Computed values

HSE06 predicts that the (101̄1) surface of Ni₅Ba₆O₁₅ (space group R32) (outermost layer O, subsurface BaNi, from the bulk band edges) has an electron affinity of 2.34 eV.
r2SCAN gives the (11-4) surface of Zn4MnS5 (space group Cm) (ending in Zn4MnS5 over Zn4MnS5, from the bulk band edges) an electron affinity of 3.56 eV.
HSE06 gives the (112̄0) surface of GaI₃O₉ (space group P6₃) (outermost layer a half-occupied layer of Ga, subsurface O, from the bulk band edges) an electron affinity of 3.90 eV.
r²SCAN+U gives the (11-20) surface of Rb3Cr(OH)6 (space group R-3c) (ending in 2 Rb over 2 O, from the bulk band edges) an electron affinity of 0.41 eV.
HSE06 predicts that the (110) surface of rutile TiO₂ (outermost layer O, subsurface Ti₂O₂, from the bulk band edges) has an electron affinity of 4.93 eV. Experiment gives TiO2 (rutile, P42/mnm) an electron affinity of 4 eV.
HSE06 predicts that the (10-11) surface of Ba2Zr7O16 (space group R-3) (ending in Zr over O, from the bulk band edges) has an electron affinity of 0.24 eV.
HSE06 gives the (100) surface of ZnMo2O4 (space group Fd-3m) (ending in Zn over Mo2O4, from the bulk band edges) an electron affinity of 2.31 eV.
r2SCAN gives the (511) surface of bilayer Ruddlesden–Popper Ni₂La₃O₇ (space group Cmcm) (outermost layer 5 O, subsurface La₆Ni₄O₄, from the bulk band edges) an electron affinity of 4.58 eV.